{"compound": "rutile SnO2", "space_group": "P42/mnm", "system": "vacancy of Sn, charge -1, spin 1/2, about C1 symmetry, nucleus: Sn with 6 O at 2.04 to 2.09 Å, 4.13 Å from the atom with the most spin", "method": "r²SCAN on HSE06 geometries", "remark": "the state is in doubt; the isotropic part lacks core polarization", "isotropic component of the tin-119 hyperfine tensor [MHz]": 24.3, "anisotropic ¹¹⁹Sn hyperfine coupling constant b (A∥ = a + 2b) [MHz]": -1.71}